Computed values

Calculations on B2 O6 Sr1 V1 (space group R-3) with PBE+U yield a largest single-site spin moment (m_max) of 1.030 Bohr magnetons.
With PBEsol, we obtain for Al1 Ga2 N6 Sc3 (space group Cm) an electron effective mass of 0.32 mₑ.